DFT results

According to r2SCAN on HSE06 geometries, the yttrium–carbon complex (YHf–CO) in ferroelectric orthorhombic hafnium(IV) oxide (charge 0, spin 1/2, on the O site with 4 Hf at a mean 2.18 Å, about C1 symmetry, nucleus: Hf with 6 O at 2.06 to 2.24 Å and 1 C at 2.38 Å, 2.38 Å from the atom with the most spin) (remark: the electron may be partly the host's own) has an integrated spin magnetization in the atom's Voronoi volume of 0.052 electrons.